With HSE06 hybrid DFT, we obtain for the Al 2p3/2 core level of A15 Mo3Al (Pm-3n) a binding energy from the Fermi level of 71.84 eV.

With r2SCAN meta-GGA, we obtain for the Si 2p level in Ir3Si4 (Pnma) (reference: silicon, in space group 227) a binding energy from the Fermi level of 99.92 eV, a binding energy shift of 1.13 eV, an initial state part of the shift of 1.28 eV and a screening part of the shift of -0.15 eV.

With r2SCAN meta-GGA, we obtain for the Al 2p level in Co2Al5 (P63/mmc) (reference: aluminium, in space group 225) a binding energy from the Fermi level of 72.36 eV, a binding energy shift of -0.34 eV, an initial state part of the shift of -0.67 eV and a screening part of the shift of 0.33 eV.

Calculations on the N 1s level in TaMoN (P4/nmm) with HSE06 hybrid DFT yield a binding energy from the Fermi level of 397.63 eV.